Computed values

amorphous In-Ga-Zn-O (In:Ga:Zn = 1:3:2), O atom (bonded to 2 In and 1 Ga; to 2 In and 2 Ga without the defect; 3.89 Å from the defect) at an O vacancy holding one H (charge -1; as H on metal; the missing O was bonded to 2 Ga and 1 Zn; nearest metals Ga at 1.5 Å, Ga at 1.6 Å, Zn at 2.0 Å, Ga at 3.5 Å and Zn at 3.5 Å) by HSE06 on r²SCAN geometries (remark: such values missed their lab check; a learned potential made the glass; metals trap two of the electrons, and in HSE06 such forms are almost never as stable as charge +1; the sign means little, as η is near 1) -> quadrupole coupling C_Q of ¹⁷O 3.67 MHz
non-crystalline In-Zn oxide of metal composition In:Zn = 1:2, O atom (bonded to 2 In and 2 Zn; 3.31 Å from the defect) at an O vacancy (charge +2; the missing O was bonded to 3 Zn; nearest metals Zn at 2.1 Å, Zn at 2.2 Å, Zn at 2.8 Å, Zn at 2.8 Å and Zn at 3.2 Å) by HSE06 on r²SCAN geometries (remark: such values missed their lab check; a learned potential made the glass) -> quadrupole coupling C_Q of ¹⁷O -2.05 MHz
a-Ga$_2$O$_3$, O atom (bonded to 3 Ga at 1.86 to 1.90 Å) (the higher in coupling of 2 such), quenched structure 8, no defects by HSE06 on r²SCAN geometries (remark: such values missed their lab check; a learned potential made the glass) -> quadrupole coupling C_Q of ¹⁷O 6.15 MHz
non-crystalline Ga-Zn oxide of metal composition Ga:Zn = 1:2, O atom (bonded to 1 Ga and 2 Zn; 2.87 Å from the defect) at an O vacancy holding two H (charge 0; as two H on metals; the missing O was bonded to 2 Ga and 1 Zn; nearest metals Zn at 1.7 Å, Ga at 2.3 Å, Ga at 2.3 Å, Zn at 3.4 Å and Ga at 3.4 Å) by r²SCAN (remark: such values missed their lab check; a learned potential made the glass) -> quadrupole coupling C_Q of ¹⁷O 5.48 MHz, field-gradient asymmetry η 0.55
non-crystalline In-Ga oxide of metal composition In:Ga = 1:2, O atom (bonded to 1 In and 2 Ga at 1.83 to 2.12 Å) (the higher in coupling of 2 such), quenched structure 3, no defects by HSE06 on r²SCAN geometries (remark: such values missed their lab check; a learned potential made the glass) -> quadrupole coupling C_Q of ¹⁷O 5.05 MHz
amorphous In-Ga-Zn-O (In:Ga:Zn = 3:1:1), O atom (neighbours Ga at 1.82 Å (which has 4 O), Zn at 2.04 Å (4 O), In at 2.20 Å (6 O), In at 2.64 Å (5 O); 2.39 Å from the defect) at interstitial H (charge -1; as H on metal; nearest metals Zn at 1.9 Å, In at 1.9 Å, In at 2.1 Å, In at 3.1 Å and In at 3.2 Å) by r²SCAN (remark: such values missed their lab check; a learned potential made the glass; usually not the lowest form at this charge; includes a lasting rearrangement of the glass; the sign means little, as η is near 1) -> quadrupole coupling C_Q of ¹⁷O 1.88 MHz, field-gradient asymmetry η 0.94
non-crystalline In-Zn oxide of metal composition In:Zn = 1:3, O atom (bonded to 1 In and 2 Zn at 1.93 to 2.02 Å), quenched structure 6, no defects by r²SCAN (remark: such values missed their lab check; a learned potential made the glass) -> quadrupole coupling C_Q of ¹⁷O 2.31 MHz, field-gradient asymmetry η 0.86
amorphous In-Ga-Zn-O (In:Ga:Zn = 1:3:6), O atom (bonded to 3 Ga at 1.88 to 1.92 Å), quenched structure 8, no defects by HSE06 on r²SCAN geometries (remark: such values missed their lab check; a learned potential made the glass) -> quadrupole coupling C_Q of ¹⁷O 4.66 MHz
non-crystalline In-Ga oxide of metal composition In:Ga = 1:5, O atom (bonded to 3 Ga; 3.05 Å from the defect) at an O vacancy holding one H (charge -1; as H on metal; the missing O was bonded to 3 Ga; nearest metals Ga at 1.8 Å, Ga at 1.8 Å, Ga at 2.0 Å, Ga at 3.3 Å and Ga at 3.6 Å) by LAK on r²SCAN geometries (remark: such values missed their lab check; a learned potential made the glass; metals trap two of the electrons, and in HSE06 such forms are almost never as stable as charge +1) -> quadrupole coupling C_Q of ¹⁷O 6.41 MHz
non-crystalline In-Zn oxide of metal composition In:Zn = 1:1, O atom (bonded to 1 In and 2 Zn; 3.14 Å from the defect) at an O vacancy with one H 3.6 Å away (charge -1; as H on metal; the missing O was bonded to 1 In and 3 Zn; the metals nearest to the vacant site are In at 2.0 Å, Zn at 2.1 Å, In at 2.4 Å, In at 2.6 Å and Zn at 3.1 Å) by HSE06 on r²SCAN geometries (remark: such values missed their lab check; a learned potential made the glass; it may ionize in a larger cell; metals trap two of the electrons, and in HSE06 such forms are almost never as stable as charge +1) -> quadrupole coupling C_Q of ¹⁷O 4.24 MHz
amorphous In-Ga-Zn-O (In:Ga:Zn = 1:2:1), O atom (bonded to 2 Ga and 1 Zn at 1.83 to 2.02 Å), quenched structure 6, no defects by HSE06 on r²SCAN geometries (remark: such values missed their lab check; a learned potential made the glass) -> quadrupole coupling C_Q of ¹⁷O 5.49 MHz
amorphous In-Ga-Zn-O (In:Ga:Zn = 5:1:3), O atom (bonded to 4 In; 3.20 Å from the defect) at interstitial H (charge +1; as a hydroxyl; nearest metals Ga at 2.5 Å, In at 2.6 Å, In at 2.6 Å, In at 2.9 Å and In at 3.1 Å) by r²SCAN (remark: such values missed their lab check; a learned potential made the glass) -> quadrupole coupling C_Q of ¹⁷O -1.71 MHz, field-gradient asymmetry η 0.12
amorphous In-Ga-Zn-O (In:Ga:Zn = 3:2:1), O atom (bonded to 2 In and 1 Ga at 1.84 to 2.22 Å), quenched structure 6, no defects by HSE06 on r²SCAN geometries (remark: such values missed their lab check; a learned potential made the glass) -> quadrupole coupling C_Q of ¹⁷O 5.75 MHz
amorphous In2O3, O atom (bonded to 3 In at 2.06 to 2.10 Å), defect-free, quenched sample 5 by HSE06 on r²SCAN geometries (remark: such values missed their lab check; a learned potential made the glass) -> quadrupole coupling C_Q of ¹⁷O 5.53 MHz
amorphous In-Ga-Zn-O (In:Ga:Zn = 2:3:1), O atom (bonded to 1 In and 2 Ga; 3.53 Å from the defect) at interstitial H (charge +1; as a hydroxyl; nearest metals Ga at 2.4 Å, Ga at 2.7 Å, Ga at 2.7 Å, Ga at 3.4 Å and In at 3.5 Å) by LAK on r²SCAN geometries (remark: such values missed their lab check; a learned potential made the glass) -> quadrupole coupling C_Q of ¹⁷O 4.68 MHz
non-crystalline In-Zn oxide of metal composition In:Zn = 2:1, O atom (bonded to 4 In at 2.07 to 2.27 Å), quenched structure 3, no defects by r²SCAN (remark: such values missed their lab check; a learned potential made the glass) -> quadrupole coupling C_Q of ¹⁷O -2.46 MHz, field-gradient asymmetry η 0.67
amorphous In-Ga-Zn-O (In:Ga:Zn = 4:1:1), O atom (bonded to 3 In and 1 Ga; 3.12 Å from the defect) at an O vacancy (charge +2; the missing O was bonded to 3 In; nearest metals In at 2.3 Å, In at 2.5 Å, In at 2.8 Å, In at 3.0 Å and In at 3.1 Å) by LAK on r²SCAN geometries (remark: such values missed their lab check; a learned potential made the glass) -> quadrupole coupling C_Q of ¹⁷O -2.03 MHz
non-crystalline In-Ga oxide of metal composition In:Ga = 3:1, O atom (bonded to 3 In and 1 Ga; 2.88 Å from the defect) at interstitial H (charge +1; as a hydroxyl; nearest metals Ga at 2.4 Å, In at 2.6 Å, In at 2.7 Å, In at 2.8 Å and In at 3.1 Å) by LAK on r²SCAN geometries (remark: such values missed their lab check; a learned potential made the glass; the sign means little, as η is near 1) -> quadrupole coupling C_Q of ¹⁷O -2.29 MHz
amorphous In-Ga-Zn-O (In:Ga:Zn = 5:1:6), O atom (bonded to 4 Zn at 1.96 to 2.04 Å), quenched structure 6, no defects by r²SCAN (remark: such values missed their lab check; a learned potential made the glass) -> quadrupole coupling C_Q of ¹⁷O -2.47 MHz, field-gradient asymmetry η 0.80
non-crystalline Ga-Zn oxide of metal composition Ga:Zn = 2:1, O atom (bonded to 3 Ga at 1.86 to 1.91 Å), quenched structure 7, no defects by HSE06 on r²SCAN geometries (remark: such values missed their lab check; a learned potential made the glass) -> quadrupole coupling C_Q of ¹⁷O 5.27 MHz
non-crystalline Ga-Zn oxide of metal composition Ga:Zn = 5:1, O atom (bonded to 3 Ga; 3.84 Å from the defect) at an O vacancy (charge 0; the missing O was bonded to 1 Ga and 2 Zn; nearest metals Ga at 1.5 Å, Zn at 1.6 Å, Zn at 2.5 Å, Ga at 3.2 Å and Ga at 3.5 Å) by r²SCAN (remark: such values missed their lab check; a learned potential made the glass) -> quadrupole coupling C_Q of ¹⁷O 4.06 MHz, field-gradient asymmetry η 0.84
amorphous In-Ga oxide (In:Ga = 2:1), O atom (bonded to 1 In and 2 Ga; 2.56 Å from the defect) at interstitial H (charge -1; as H on metal; nearest metals Ga at 1.6 Å, In at 2.1 Å, Ga at 3.0 Å, Ga at 3.1 Å and Ga at 3.4 Å) by HSE06 on r²SCAN geometries (remark: such values missed their lab check; a learned potential made the glass; usually not the lowest form at this charge) -> quadrupole coupling C_Q of ¹⁷O 4.80 MHz
amorphous In-Ga-Zn oxide (In:Ga:Zn = 1:1:2), O atom (bonded to 2 In and 1 Ga; 3.40 Å from the defect) at an O vacancy holding two H (charge 0; as two H on metals; the missing O was bonded to 1 Ga and 2 Zn; nearest metals Ga at 1.9 Å, Zn at 1.9 Å, Zn at 2.1 Å, Zn at 3.1 Å and Ga at 3.3 Å) by LAK on r²SCAN geometries (remark: such values missed their lab check; a learned potential made the glass) -> quadrupole coupling C_Q of ¹⁷O 4.75 MHz
non-crystalline In-Zn oxide of metal composition In:Zn = 1:5, O atom (bonded to 1 In and 3 Zn; 2.96 Å from the defect) (the lower in coupling of 2 such) at an O vacancy (charge +2; the missing O was bonded to 2 In and 2 Zn; nearest metals Zn at 2.3 Å, Zn at 2.4 Å, In at 2.4 Å, In at 2.7 Å and Zn at 2.9 Å) by HSE06 on r²SCAN geometries (remark: such values missed their lab check; a learned potential made the glass) -> quadrupole coupling C_Q of ¹⁷O -3.87 MHz
amorphous Ga-Zn oxide (Ga:Zn = 1:1), O atom (bonded to 1 Ga and 3 Zn; 3.04 Å from the defect) at an O vacancy (charge 0; the missing O was bonded to 1 Ga and 2 Zn; nearest metals Ga at 1.5 Å, Zn at 1.6 Å, Zn at 1.7 Å, Zn at 3.5 Å and Zn at 3.6 Å) by r²SCAN (remark: such values missed their lab check; a learned potential made the glass) -> quadrupole coupling C_Q of ¹⁷O -2.60 MHz, field-gradient asymmetry η 0.84
amorphous In-Ga-Zn oxide (In:Ga:Zn = 10:1:1), O atom (bonded to 2 In and 1 Zn; 3.59 Å from the defect) at an O vacancy with one H 2.3 Å away (charge -1; as H on metal; the missing O was bonded to 3 In; the metals nearest to the vacant site are In at 1.5 Å, In at 1.9 Å, In at 2.3 Å, In at 3.1 Å and In at 3.5 Å) by HSE06 on r²SCAN geometries (remark: such values missed their lab check; a learned potential made the glass; it may ionize in a larger cell; metals trap two of the electrons, and in HSE06 such forms are almost never as stable as charge +1) -> quadrupole coupling C_Q of ¹⁷O 4.34 MHz
amorphous In-Ga-Zn-O (In:Ga:Zn = 2:1:3), O atom (bonded to 2 In and 2 Zn; 3.80 Å from the defect) at interstitial H (charge +1; as a hydroxyl; nearest metals Zn at 2.4 Å, Zn at 2.4 Å, In at 2.5 Å, In at 2.6 Å and In at 2.7 Å) by r²SCAN (remark: such values missed their lab check; a learned potential made the glass) -> quadrupole coupling C_Q of ¹⁷O 2.10 MHz, field-gradient asymmetry η 0.39
non-crystalline In-Ga oxide of metal composition In:Ga = 1:1, O atom (bonded to 1 In and 3 Ga; 2.51 Å from the defect) at an O vacancy holding two H (charge 0; as two H on metals; the missing O was bonded to 2 In and 2 Ga; nearest metals Ga at 2.2 Å, Ga at 2.2 Å, In at 2.3 Å, In at 2.8 Å and In at 3.4 Å) by r²SCAN (remark: such values missed their lab check; a learned potential made the glass) -> quadrupole coupling C_Q of ¹⁷O 2.32 MHz, field-gradient asymmetry η 0.25
non-crystalline Ga-Zn oxide of metal composition Ga:Zn = 1:5, O atom (bonded to 1 Ga and 3 Zn; 2.99 Å from the defect) at an O vacancy (charge 0; the missing O was bonded to 1 Ga and 2 Zn; nearest metals Ga at 1.5 Å, Zn at 1.5 Å, Zn at 1.8 Å, Ga at 3.1 Å and Zn at 3.2 Å) by HSE06 on r²SCAN geometries (remark: such values missed their lab check; a learned potential made the glass) -> quadrupole coupling C_Q of ¹⁷O -1.53 MHz
amorphous In-Ga-Zn-O (In:Ga:Zn = 1:4:1), O atom (bonded to 2 In, 1 Ga and 1 Zn; 3.88 Å from the defect) at interstitial H (charge -1; as a hydroxyl; nearest metals Ga at 2.4 Å, Zn at 2.5 Å, Ga at 2.8 Å, In at 2.8 Å and Zn at 3.0 Å) by HSE06 on r²SCAN geometries (remark: such values missed their lab check; a learned potential made the glass; metals trap two of the electrons, and in HSE06 such forms are almost never as stable as charge +1) -> quadrupole coupling C_Q of ¹⁷O -2.00 MHz
amorphous In-Ga-Zn-O (In:Ga:Zn = 1:1:4), O atom (neighbours Zn at 1.96 Å (which has 4 O), Zn at 2.04 Å (4 O), Zn at 2.05 Å (4 O), In at 2.14 Å (5 O); 2.43 Å from the defect) at an O vacancy (charge +2; the missing O was bonded to 1 In and 3 Zn; nearest metals Zn at 1.8 Å, Zn at 2.0 Å, Zn at 2.2 Å, In at 2.4 Å and Ga at 3.5 Å) by HSE06 on r²SCAN geometries (remark: such values missed their lab check; a learned potential made the glass; the sign means little, as η is near 1) -> quadrupole coupling C_Q of ¹⁷O -2.05 MHz, field-gradient asymmetry η 0.93
amorphous In-Ga-Zn-O (In:Ga:Zn = 2:1:2), O atom (bonded to 2 In and 1 Zn at 1.90 to 2.04 Å), quenched structure 6, no defects by HSE06 on r²SCAN geometries (remark: such values missed their lab check; a learned potential made the glass) -> quadrupole coupling C_Q of ¹⁷O 4.54 MHz